Calculated properties

Pt3InSb (P-6m2), lattice parameters set to Ni3InSb values / DFT-PBEsol / DOS near EF (about ±0.2 eV): 0.312 states/eV per atom